crystal; space group; theory; result
BaPaS3; Pnma; r2SCAN+rVV10; cell volume per atom 28.6 Å3/atom
YRh2GeSi; I4mm; r²SCAN; "PDOS(EF) of yttrium 4d orbitals per eV per atom of Y 0.71; PDOS(EF) of rhodium 4d orbitals per eV per atom of Rh 0.45; PDOS(EF) of germanium 4s orbitals per eV per atom of Ge 0.021; PDOS(EF) of germanium 4p orbitals per eV per atom of Ge 0.30; PDOS(EF) of silicon 3p orbitals per eV per atom of Si 0.22"